Computed values

Q: What does derived from HSE06, and from the study of doping limits (r²SCAN, against HSE06's band edges) give for In2O3 [Pbcn]?
A: The span between the two doping limits is 3.46 eV.

Task: estimate the derived from HSE06, and from the study of doping limits (r²SCAN, against HSE06's band edges) result for La2Pd2O7 [Fd-3m].
Answer: span between the two doping limits 2.45 eV

Task: estimate the derived from HSE06, and from the study of doping limits (r²SCAN, against HSE06's band edges) result for Sr2La2O5 [Cmce].
Answer: span between the two doping limits 2.80 eV

Task: estimate the derived from HSE06, and from the study of doping limits (r²SCAN, against HSE06's band edges) result for pyrite-type MgTe2 [Pa-3].
Answer: span between the two doping limits 1.34 eV

Q: What does derived from HSE06, and from the study of doping limits (r²SCAN, against HSE06's band edges) give for beta-HgCrO4?
A: The span between the two doping limits is 1.42 eV.